Ta5Mn4Ni in P4/mmm was studied in r2SCAN, where its magnetic moment per atom equals 0.00 μ_B/atom.
stage-1 EuC6 was studied in r2SCAN, where its magnetic moment per atom equals 0.00 μ_B/atom.
Within r2SCAN, NbCo2B in P2_1/c is found to have a magnetic moment per atom of 0.00 μ_B/atom.
Within r²SCAN+rVV10, OsOCl4 in I4/m is found to have a magnetic moment per atom of 0.00 μ_B/atom.
Na4Bi3MnS8 in R-3m was studied in r2SCAN, where its magnetic moment per atom equals 0.25 μ_B/atom.
CsAuNpS3 in Cmcm was studied in r²SCAN+rVV10, where its magnetic moment per atom equals 0.50 μ_B/atom.
Within r2SCAN, Hf4CoN2 in Cmcm is found to have a magnetic moment per atom of 0.00 μ_B/atom.
Within r²SCAN+rVV10, Pb2US4Br in C2/m is found to have a magnetic moment per atom of 0.00 μ_B/atom.
TiVRhIn in F-43m was studied in r2SCAN, where its magnetic moment per atom equals 0.75 μ_B/atom.
Within r2SCAN, Mn2RhN in R-3m is found to have a magnetic moment per atom of 0.00 μ_B/atom.
Within r²SCAN+rVV10, TlRe3Br10 in C2/m is found to have a magnetic moment per atom of 0.00 μ_B/atom.
Within r²SCAN+rVV10, CsNaPaS3 in P21/m is found to have a magnetic moment per atom of 0.17 μ_B/atom.
La2Ir3AgAs4 in P-4m2 was studied in r2SCAN, where its magnetic moment per atom equals 0.00 μ_B/atom.
Within r²SCAN+U, SrLaCoRuO6 in Pc is found to have a magnetic moment per atom of 0.00 μ_B/atom.
FeNi14As in P4/mmm was studied in r2SCAN, where its magnetic moment per atom equals 0.75 μ_B/atom.
In the lab, Fe3Al (Fm-3m) shows a saturation moment per atom of 1.3 μB. triiron aluminide in Immm was studied in r2SCAN, where its magnetic moment per atom equals 1.86 μ_B/atom.